Calculated properties

According to HSE06 with spin-orbit coupling where it matters, at 300 K, Cu2ZnSiTe2S2 (#5) has a valence-band DOS effective mass m_d* from HSE06 of 0.65 m_0.